DFT results

DFT-r2SCAN gives CoGaNiZr in F-43m, cubic a mean Bader basin volume (Zr) of 12.9 Å³, a mean Bader basin volume (Co) of 14.2 Å³, a mean Bader basin volume (Ni) of 14.6 Å³ and a mean Bader basin volume (Ga) of 14.7 Å³.

DFT-r2SCAN gives PdS5Ta2 in C2/m, monoclinic a unscreened plasma energy of free electrons of 1.32 eV, a least unscreened plasma energy over polarisations of 0.75 eV, a lowest plasmon of 21.11 eV, a sunlight absorbed by an opaque piece of 66 %, a daylight through a 10 nm film of 52 % and a width of hyperbolic range of 0.00 eV.